hydroxylated (101) face of α-cristobalite SiO$_2$ with 4.9 OH nm⁻² present as single silanols, band of the O-H stretch of weakly hydrogen-bonded OH bonded to Si (the higher in wavenumber of 2 such; 2 modes per cell) at the reacting site before the step O-H* + RuCp2 → O-Ru(C5H5)* + CpH, 1.6 nm² surface cell
functional: PBEsol
remark: not checked against measurements; rough, from few k-points
integrated IR absorption intensity per cell, summed over both in-plane polarisations: 790 km/mol